With LDA, we obtain for a (001) slab of ZrCrB [#129] (6.7 Å slab) a surface energy of 2.0 J/m2. Calculations on Pb substituting for Al in TaCo2Al [Fm-3m] (1 in 8) with r2SCAN yield a substitution energy of 2.9 eV. Calculations on Fe2PdPtTe8 [#12] with r2SCAN yield a calculated band gap of 0.0 eV. Calculations on In4Al7GeAs10Sb2 [#6] (near configuration) with PBEsol (remark: doubtful) yield an interaction energy of the pair (negative for attraction) of -0.142 eV. With r²SCAN+D3(BJ)+SOC, we obtain for a (11-20) slab of In2GaNSb2 [#156] (10.3 Å slab) an electron affinity of 4.4 eV. Calculations on zinc incorporated on the gallium sublattice (Zn_Ga) (2-fold site) in FeGa5 [#140] (1 of 20 replaced) with HSE06 (remark: doubtful) yield a net spin moment of the cell of 9.363 μB. Calculations on a neutral gold vacancy (V_Au) in Mg4Sc5Au [#123] (40-atom supercell, referenced to the pure elements) with HSE06 (remark: doubtful: it includes the strain energy of another functional's geometry) yield a formation energy of 2.7 eV. With PET-OMAD-S (machine-learned potential), we obtain for TiRh5Ga4 [#123] a bulk modulus of 192 GPa. Calculations on a (110) slab of Pb5SnS6 [#10] (3.6 Å slab) with r2SCAN yield an ionization energy of 4.1 eV. With r2SCAN, we obtain for VSb3Rh12 [Im-3m] a formation energy of -0.3 eV/atom. With BEEF-vdW, we obtain for a (001) slab of Co2PtNi8 [#12] (10.7 Å slab) a density of states within about 0.2 eV of the Fermi level of 1.280 states/eV per atom, a spin polarisation near the Fermi level of -74.74 % and a largest spin moment on one atom of 1.960 μB. Calculations on the (100) surface of Cu2GeSe3 [Cmc21] (17.5 Å film) with MS-PBEl (remark: doubtful: it includes the strain energy of another functional's geometry) yield a surface energy of 0.1 J/m2.